Calculated properties

Si(111) with every top Si atom bearing a single F, etch step (*Si)3Si• + SF4(g) → (*Si)3SiF + SF3(g) (the dangling bond taking F from SF4), 1.15 nm² supercell
functional: HSE06-D3(BJ)//r2SCAN+rVV10 with a CCSD(T) cluster correction
remark: not checked against measurements
E$_{ads}$ of the reactant prior to reaction (more negative = stronger binding): -0.28 eV
energy of reaction between the separated reactants and the separated products: -1.59 eV
reaction energy before product desorption, relative to the separated reactants: -1.74 eV
ΔE$_{des}$ of the gaseous product: 0.15 eV